Calculated properties

[r2SCAN] RbKSe (Pnma): calculated band gap = 2.53 eV
[PET-OMat-S (machine-learned potential)] La₂AuAg₃ (Pmm2), pressure: 4 GPa (remark: without LO-TO splitting): highest zone-center phonon = 168 cm⁻¹
[r2SCAN] CaCuSb (P6₃/mmc), lattice fixed to that of CaCuAs (remark: without LO-TO splitting): highest zone-center phonon = 289 cm⁻¹
[LDA] BaGa2O4 (P6322), on the lattice of BaAl2O4: calculated smallest direct gap = 3.087 eV
[PBEsol] MgScNi (I4mm): bulk modulus = 67 GPa
[MACE-MPA-0 (machine-learned potential)] CuInSn₂O₆ (R3): shear modulus (Hill average) = 46.03 GPa, Young's modulus (Hill average) = 121.5 GPa, elastic constant C11 = 236.6 GPa, elastic constant C12 = 121.7 GPa, elastic constant C13 = 65.11 GPa, elastic constant C33 = 121.1 GPa
[HSE06] ordered Mg₀.₂₅Hg₀.₂₅Zn₀.₂₅Cd₀.₂₅Te (Cm), (010) in-plane biaxial strain of -3%: lattice constant a = 16.34 Å, lattice constant b = 4.682 Å, lattice constant c = 7.648 Å, density = 5.861 g/cm³, mean distance to the nearest neighbour = 2.717 Å, shortest distance from Cd to its first shell of neighbours = 2.792 Å
[r2SCAN] HfZrZn2 (P4/mmm) (remark: doubtful): Drude plasma energy (mean over directions) = 2.243 eV